Simulation summary

At the r2SCAN+rVV10 level, Au_6 cluster adsorbed on Ir(111) (most stable of the structures adsorbed flat) shows a min. d(Au–Au), intracluster of 2.76 angstrom, a nearest-neighbour distance to surface Ir of 2.72 angstrom, a qB(cluster) of -0.45 e, a net spin magnetization of the cluster by Hirshfeld partitioning of 0.0 μB and an adhesion energy relative to the free cluster frozen in its supported geometry (positive = bound) of 10.05 eV.
According to r2SCAN+rVV10, an MFM capacitor of tetragonal (P4mm) KNbO3 (001) with its TiC(001) top and bottom electrodes shorted (17 cation planes thick, ending in KO, rock-salt TiC strained to fit the film, abrupt single-domain model) (remark: not checked against measurements; the electrode is strained by up to 8.1%; sensitive to the k-mesh; carriers spilled into the film in r2SCAN+rVV10, so barriers and fields reflect a pinned band edge, not the interface) has an electric displacement field (D) at the film midplane of 17.1 μC/cm².
According to r2SCAN on r2SCAN+rVV10 geometries, a surface O atom (bonded to H and In, and to Al of the adsorbate; donating an H bond to O; 0.2 Å above the adsorbate-free surface's top heavy atom) beside reacted AlMe3 (split into C2H6Al (on O) and CH3 (on Ga)) on amorphous InGaZnO4 with 6.9 OH per nm² (coverage 0.86 per nm²) (remark: one small patch, and a learned potential made the glass; the surface is metastable, as it has a lower form; other products may be lower) has a Bader charge on O in the ground state of -1.42 e and a final-state Bader charge of O, including the core-hole charge of -0.87 e.
According to r2SCAN-D4//PBE0-D3(BJ), the gas-phase reaction BH2(NH2) → BH + NH3 (remark: not checked against measurements; the program warned about an electronic state) has a ΔrH(298 K) of 514.0 kJ mol⁻¹.